First-principles data

Calculations on tetragonal NaRu$_4$O$_8$ (I4/m) with DFT (PBEsol) yield a bulk resistivity at room temperature of 199 μΩ cm.

With r2SCAN meta-GGA, we obtain for tetragonal LaPtGe (I4$_1$md) a bulk resistivity at room temperature of 120 μΩ cm.